Calculated properties

Crystal & Case & Functional & Closest bonding distance of adsorbate O to surface Ru [Å] \\
\hline
CH3CH2OH on clean Ru(0001) & coverage 0.99 per nm², intact & vdW-DF2 & 2.39 \\